| Compound | Space group | Case | Functional | Remark | Result |
|---|---|---|---|---|---|
| cubic Y2O3 | Ia-3 | Ge on Y's site next to Ge on Y's site, charge +1, spin 1/2, on the Y site with 6 O at a mean 2.28 Å and the Y site with 6 O at a mean 2.28 Å, about C1 symmetry, nucleus: O with 3 Y at 2.17 to 2.23 Å, 2.59 Å from the atom with the most spin | DD-PBE0 on HSE06 geometries | this charge is never the stable one | isotropic ¹⁷O hyperfine coupling a -40.2 MHz; axial ¹⁷O hyperfine coupling b (A∥ = a + 2b) -9.49 MHz; quadrupole coupling eQVzz/h of ¹⁷O -1.84 MHz; net spin on the atom (in its Voronoi cell) 0.072 electrons |
| baddeleyite-type HfO2 | - | complex formed by N incorporated on the O sublattice and Ba incorporated on the Hf sublattice, charge +2, spin 1/2, on the O site with 3 Hf at a mean 2.08 Å, about C1 symmetry, nucleus: O with 3 Hf at 2.10 to 2.16 Å, 2.65 Å from the atom with the most spin | PBEsol on HSE06 geometries | - | isotropic ¹⁷O hyperfine coupling a -2.29 MHz; axial ¹⁷O hyperfine coupling b (A∥ = a + 2b) -3.14 MHz; quadrupole coupling eQVzz/h of ¹⁷O 0.96 MHz; net spin on the atom (in its Voronoi cell) 0.020 electrons |
| rutile O2Ti | P4_2/mnm | complex formed by an O vacancy defect and Mg incorporated on the Ti sublattice, charge -1, spin 1/2, about C1 symmetry, nucleus: O with 2 Ti at 1.83 to 1.97 Å and 1 Mg at 1.97 Å, 1.97 Å from the atom with the most spin | r2SCAN on HSE06 geometries | in a test radical the isotropic part was over 25% off the all-electron value | isotropic ¹⁷O hyperfine coupling a 2.47 MHz; axial ¹⁷O hyperfine coupling b (A∥ = a + 2b) -0.24 MHz |
| B1 MgO | - | complex formed by Ga incorporated on the Mg sublattice and Ga incorporated on the Mg sublattice, charge +1, spin 1/2, about C2v symmetry, nucleus: O with 1 Ga at 2.04 Å and 5 Mg at 2.11 to 2.19 Å, 4.74 Å from the atom with the most spin, mean of 2 alike | PBEsol on HSE06 geometries | this charge is never the stable one | isotropic ¹⁷O hyperfine coupling a -18.7 MHz; axial ¹⁷O hyperfine coupling b (A∥ = a + 2b) -0.60 MHz; quadrupole coupling eQVzz/h of ¹⁷O -2.46 MHz; net spin on the atom (in its Voronoi cell) 0.006 electrons |
| alpha-Al2O3 | R-3c | Co interstitial defect, charge +2, spin 3/2, about Ci symmetry, nucleus: O with 4 Al at 1.90 to 2.09 Å and 1 Co at 1.98 Å, 1.98 Å from the atom with the most spin, mean of 2 alike | hybrid DFT (HSE06) | - | isotropic ¹⁷O hyperfine coupling a -13.9 MHz; axial ¹⁷O hyperfine coupling b (A∥ = a + 2b) -3.76 MHz; quadrupole coupling eQVzz/h of ¹⁷O 1.90 MHz; field-gradient asymmetry η 0.19; net spin on the atom (in its Voronoi cell) 0.065 electrons; net s spin on the atom (in its PAW sphere) 0.005 electrons |
| baddeleyite (O2Zr) | - | Ti incorporated on the Zr sublattice, charge -1, spin 1/2, about C1 symmetry, nucleus: O with 3 Zr at 2.13 to 2.23 Å and 1 Ti at 2.18 Å, 2.18 Å from the atom with the most spin | r2SCAN on HSE06 geometries | in a test radical the isotropic part was over 25% off the all-electron value | isotropic ¹⁷O hyperfine coupling a -0.43 MHz; axial ¹⁷O hyperfine coupling b (A∥ = a + 2b) -2.33 MHz |
| β-Ga2O3 | C2/m | complex formed by Be incorporated on the Ga sublattice and Al incorporated on the Ga sublattice, charge 0, spin 1/2, on the Ga site with 4 O at a mean 1.84 Å and the Ga site with 6 O at a mean 2.00 Å, about C1 symmetry, nucleus: O with 1 Be at 1.60 Å and 2 Ga at 1.83 to 1.94 Å, 2.7 Å from the atom with the most spin, the lower in isotropic coupling's size of 2 such | PBEsol on HSE06 geometries | - | isotropic ¹⁷O hyperfine coupling a -3.77 MHz; axial ¹⁷O hyperfine coupling b (A∥ = a + 2b) -11.4 MHz; quadrupole coupling eQVzz/h of ¹⁷O 4.58 MHz; net spin on the atom (in its Voronoi cell) 0.072 electrons |
| HfO4Zr | Pc | Co incorporated on the Hf sublattice, polar orthorhombic phase, Hf and Zr in alternate (001) planes, charge +1, spin 1, about C1 symmetry, nucleus: O with 1 Co at 1.85 Å and 2 Zr at 2.09 to 2.21 Å, 1.85 Å from the atom with the most spin | PBEsol on HSE06 geometries | a lower, rearranged state exists; the ground state is unsure; another electronic state than HSE06's | isotropic ¹⁷O hyperfine coupling a -5.04 MHz; axial ¹⁷O hyperfine coupling b (A∥ = a + 2b) -7.26 MHz; quadrupole coupling eQVzz/h of ¹⁷O -6.48 MHz; net spin on the atom (in its Voronoi cell) 0.063 electrons |